First-principles data

formula & symmetry & case & functional & calculated band gap [eV] & lab value \\
\hline
lanthanum(III) fluoride (LaF3) & Pnma, orthorhombic & - & HSE06@PBE & 10.29 & LaF3 (P-3c1): band gap 10.0 eV (approximate) \\
rutile GeO2 & P42/mnm & - & DFT-HSE06 & 3.03 & optical gap 5.35 eV (rutile, direct-allowed transition) \\
lead tin oxide PbSnO2 & - & two-dimensional structure, uniaxial ε = -0.75% along the shortest lattice translation & DFT-PBEsol & 2.58 & - \\
rubidium tantalum niobium oxide Rb2TaNbO6 & Fm-3m, cubic & - & GW (G0W0 from PBE) & 2.59 & - \\
K10N3Cl & P-6m2, hexagonal & - & PW91 & 0.00 & - \\
cadmium hafnium tin oxide Cd4HfSnO8 & P2/m, monoclinic & - & PBE0@PBE & 3.10 & - \\
Li2Co3NbO8 & R-3m & - & BLYP & 1.04 & - \\
calcium lead fluoride Ca3PbF8 & Cmmm, orthorhombic & +3% equibiaxial strain in (001) & HSE06@PBE & 6.27 & - \\
spinel MgIn2O4 & Fd-3m & - & B3LYP & 3.93 & - \\
AgH4AsO4 & P2/m, monoclinic & - & PBE0@PBE & 3.13 & - \\
niobium molybdenum sulfide NbMo3S8 & P-6m2, hexagonal & -1.5% equibiaxial strain in (0001) & PBE+D3(BJ) & 0.00 & - \\
europium(II) titanate (EuTiO3) & Pm-3m, cubic & +1.2% equibiaxial strain in (110) & DFT-PBEsol & 0.00 & - \\